Computed values

According to scalar-relativistic LDA, an isolated pair of neutral Co and Xe atoms (lowest electronic state found, relative to the separate atoms) (remark: not checked against measurements) has an interatomic potential at 1.3 Å of 39.57 eV, an interatomic potential at 1.4 Å of 25.23 eV, an interatomic potential at 1.5 Å of 15.81 eV, an interatomic potential at 1.6 Å of 9.604 eV, an interatomic potential at 1.8 Å of 3.072 eV and an interatomic potential at 2 Å of 0.615 eV.

At the scalar-relativistic LDA level, the K + Cd system (two neutral atoms in free space) (lowest electronic state found, relative to the separate atoms) (remark: not checked against measurements) shows an interatomic potential at 1.2 Å of 61.50 eV, an interatomic potential at 1.3 Å of 42.25 eV, an interatomic potential at 1.4 Å of 29.24 eV, an interatomic potential at 1.5 Å of 20.44 eV, an interatomic potential at 1.6 Å of 14.47 eV and an interatomic potential at 1.8 Å of 7.583 eV.

According to scalar-relativistic MP2, the Cs + Os system (two neutral atoms in free space) (lowest electronic state found, relative to the separate atoms) (remark: not checked against measurements) has an interatomic potential at 0.45 Å of 6115.2 eV, an interatomic potential at 0.5 Å of 4405.9 eV, an interatomic potential at 0.6 Å of 2452.4 eV, an interatomic potential at 0.7 Å of 1418.1 eV, an interatomic potential at 0.8 Å of 845.7 eV and an interatomic potential at 0.9 Å of 525.7 eV.

According to scalar-relativistic CCSD(T), an isolated pair of neutral Be atoms (lowest electronic state found, relative to the separate atoms) (remark: not checked against measurements) has an interatomic potential at 0.6 Å of 43.28 eV, an interatomic potential at 0.7 Å of 29.74 eV, an interatomic potential at 0.8 Å of 21.75 eV, an interatomic potential at 0.9 Å of 16.41 eV, an interatomic potential at 1 Å of 12.45 eV and an interatomic potential at 1.1 Å of 9.359 eV.

At the scalar-relativistic CCSD(T) level, the La + Hg system (two neutral atoms in free space) (lowest electronic state found, relative to the separate atoms) (remark: not checked against measurements) shows an interatomic potential at 0.45 Å of 6596.1 eV, an interatomic potential at 0.5 Å of 4784.4 eV, an interatomic potential at 0.6 Å of 2652.9 eV, an interatomic potential at 0.7 Å of 1534.4 eV, an interatomic potential at 0.8 Å of 932.3 eV and an interatomic potential at 0.9 Å of 580.0 eV.

According to scalar-relativistic CCSD(T), the Ga + As system (two neutral atoms in free space) (lowest electronic state found, relative to the separate atoms) (remark: not checked against measurements) has an interatomic potential at 2.2 Å of -1.546 eV.

At the scalar-relativistic MP2 level, the Co + Pt system (two neutral atoms in free space) (lowest electronic state found, relative to the separate atoms) (remark: not checked against measurements; lacks spin-orbit coupling, which matters here) shows an interatomic potential at 1 Å of 147.3 eV, an interatomic potential at 1.1 Å of 88.70 eV, an interatomic potential at 1.2 Å of 53.34 eV, an interatomic potential at 1.3 Å of 31.65 eV and an interatomic potential at 1.4 Å of 18.31 eV.

At the scalar-relativistic CCSD(T) level, the Li + Ta system (two neutral atoms in free space) (lowest electronic state found, relative to the separate atoms) (remark: not checked against measurements; lacks spin-orbit coupling, which matters here) shows an interatomic potential at 1.3 Å of 7.995 eV, an interatomic potential at 1.4 Å of 5.415 eV, an interatomic potential at 1.5 Å of 3.788 eV, an interatomic potential at 1.6 Å of 2.729 eV, an interatomic potential at 1.8 Å of 1.167 eV and an interatomic potential at 2 Å of 0.004 eV.

At the scalar-relativistic ωB97M-V level, the C + Ta system (two neutral atoms in free space) (lowest electronic state found, relative to the separate atoms) (remark: not checked against measurements) shows an interatomic potential at 0.5 Å of 666.4 eV, an interatomic potential at 0.6 Å of 370.5 eV and an interatomic potential at 0.7 Å of 211.4 eV.

According to scalar-relativistic ωB97M-V, an isolated pair of neutral I and Ta atoms (lowest electronic state found, relative to the separate atoms) (remark: not checked against measurements; lacks spin-orbit coupling, which matters here) has an interatomic potential at 1.1 Å of 199.6 eV, an interatomic potential at 1.2 Å of 132.8 eV, an interatomic potential at 1.3 Å of 89.93 eV, an interatomic potential at 1.4 Å of 61.14 eV, an interatomic potential at 1.5 Å of 40.55 eV and an interatomic potential at 1.6 Å of 26.33 eV.

At the scalar-relativistic PBE0 level, the F + Na system (two neutral atoms in free space) (lowest electronic state found, relative to the separate atoms) (remark: not checked against measurements) shows an interatomic potential at 0.8 Å of 58.08 eV, an interatomic potential at 0.9 Å of 41.14 eV, an interatomic potential at 1 Å of 27.00 eV, an interatomic potential at 1.1 Å of 16.09 eV, an interatomic potential at 1.2 Å of 8.034 eV and an interatomic potential at 1.3 Å of 2.798 eV.

At the scalar-relativistic Hartree-Fock level, the Ti + Se system (two neutral atoms in free space) (lowest electronic state found, relative to the separate atoms) (remark: not checked against measurements) shows an interatomic potential at 0.6 Å of 718.7 eV, an interatomic potential at 0.7 Å of 440.9 eV, an interatomic potential at 0.8 Å of 284.3 eV, an interatomic potential at 0.9 Å of 185.3 eV, an interatomic potential at 1 Å of 119.4 eV and an interatomic potential at 1.1 Å of 77.69 eV.

At the scalar-relativistic Hartree-Fock level, an isolated pair of neutral Zn and Zr atoms (lowest electronic state found, relative to the separate atoms) (remark: not checked against measurements) shows an interatomic potential at 2.2 Å of 1.734 eV, an interatomic potential at 2.4 Å of 0.778 eV and an interatomic potential at 2.6 Å of 0.317 eV.

According to scalar-relativistic ωB97M-V, the Cl + Ge system (two neutral atoms in free space) (lowest electronic state found, relative to the separate atoms) (remark: not checked against measurements) has an interatomic potential at 0.5 Å of 1069.9 eV, an interatomic potential at 0.6 Å of 583.1 eV, an interatomic potential at 0.7 Å of 334.7 eV, an interatomic potential at 0.8 Å of 206.0 eV, an interatomic potential at 0.9 Å of 133.1 eV and an interatomic potential at 1 Å of 87.68 eV.

According to scalar-relativistic CCSD(T), the Al + Ba system (two neutral atoms in free space) (lowest electronic state found, relative to the separate atoms) (remark: not checked against measurements) has an interatomic potential at 0.8 Å of 305.0 eV, an interatomic potential at 0.9 Å of 202.0 eV, an interatomic potential at 1 Å of 140.7 eV, an interatomic potential at 1.1 Å of 101.0 eV, an interatomic potential at 1.2 Å of 72.93 eV and an interatomic potential at 1.3 Å of 51.91 eV.

According to scalar-relativistic ωB97M-V, an isolated pair of neutral Mo and Te atoms (lowest electronic state found, relative to the separate atoms) (remark: not checked against measurements) has an interatomic potential at 0.8 Å of 620.6 eV, an interatomic potential at 0.9 Å of 392.0 eV, an interatomic potential at 1 Å of 257.4 eV, an interatomic potential at 1.1 Å of 171.7 eV, an interatomic potential at 1.2 Å of 115.1 eV and an interatomic potential at 1.3 Å of 77.36 eV.

According to scalar-relativistic PBE0, the Cs + Lu system (two neutral atoms in free space) (lowest electronic state found, relative to the separate atoms) (remark: not checked against measurements) has an interatomic potential at 0.9 Å of 467.6 eV, an interatomic potential at 1 Å of 302.9 eV, an interatomic potential at 1.1 Å of 200.7 eV, an interatomic potential at 1.2 Å of 135.8 eV, an interatomic potential at 1.3 Å of 93.90 eV and an interatomic potential at 1.4 Å of 65.21 eV.

According to scalar-relativistic r2SCAN, the Zr + In system (two neutral atoms in free space) (lowest electronic state found, relative to the separate atoms) (remark: not checked against measurements) has an interatomic potential at 0.3 Å of 11467.1 eV, an interatomic potential at 0.35 Å of 7881.6 eV, an interatomic potential at 0.4 Å of 5443.3 eV, an interatomic potential at 0.45 Å of 3861.4 eV, an interatomic potential at 0.5 Å of 2837.4 eV and an interatomic potential at 0.6 Å of 1637.0 eV.

At the scalar-relativistic Hartree-Fock level, the Re + Hg system (two neutral atoms in free space) (lowest electronic state found, relative to the separate atoms) (remark: not checked against measurements) shows an interatomic potential at 0.45 Å of 7886.1 eV, an interatomic potential at 0.5 Å of 5495.9 eV, an interatomic potential at 0.6 Å of 2820.9 eV, an interatomic potential at 0.7 Å of 1566.6 eV, an interatomic potential at 0.8 Å of 909.5 eV and an interatomic potential at 0.9 Å of 545.7 eV.

At the scalar-relativistic r2SCAN level, the K + Se system (two neutral atoms in free space) (lowest electronic state found, relative to the separate atoms) (remark: not checked against measurements) shows an interatomic potential at 0.2 Å of 11802.1 eV, an interatomic potential at 0.25 Å of 7205.0 eV, an interatomic potential at 0.3 Å of 4679.9 eV, an interatomic potential at 0.35 Å of 3217.4 eV, an interatomic potential at 0.4 Å of 2316.5 eV and an interatomic potential at 0.45 Å of 1687.2 eV.

At the scalar-relativistic r2SCAN level, the Co + Ge system (two neutral atoms in free space) (lowest electronic state found, relative to the separate atoms) (remark: not checked against measurements; r2SCAN's free Co atom has a configuration that isn't the lowest in CCSD(T)) shows an interatomic potential at 0.9 Å of 157.6 eV, an interatomic potential at 1 Å of 95.25 eV, an interatomic potential at 1.1 Å of 57.32 eV, an interatomic potential at 1.2 Å of 34.14 eV, an interatomic potential at 1.3 Å of 20.17 eV and an interatomic potential at 1.4 Å of 11.55 eV.

According to scalar-relativistic CCSD(T), the K + Xe system (two neutral atoms in free space) (lowest electronic state found, relative to the separate atoms) (remark: not checked against measurements) has an interatomic potential at 1.5 Å of 38.94 eV, an interatomic potential at 1.6 Å of 29.18 eV, an interatomic potential at 1.8 Å of 16.36 eV, an interatomic potential at 2 Å of 9.061 eV, an interatomic potential at 2.2 Å of 4.938 eV and an interatomic potential at 2.4 Å of 2.654 eV.

At the scalar-relativistic LDA level, the Na + Ca system (two neutral atoms in free space) (lowest electronic state found, relative to the separate atoms) (remark: not checked against measurements) shows an interatomic potential at 2.6 Å of 0.350 eV, an interatomic potential at 2.8 Å of -0.009 eV, an interatomic potential at 3 Å of -0.228 eV and an interatomic potential at 3.25 Å of -0.364 eV.

According to scalar-relativistic LDA, the He + B system (two neutral atoms in free space) (lowest electronic state found, relative to the separate atoms) (remark: not checked against measurements) has an interatomic potential at 0.25 Å of 215.6 eV, an interatomic potential at 0.3 Å of 151.8 eV, an interatomic potential at 0.35 Å of 108.9 eV, an interatomic potential at 0.4 Å of 78.85 eV, an interatomic potential at 0.45 Å of 57.55 eV and an interatomic potential at 0.5 Å of 42.29 eV.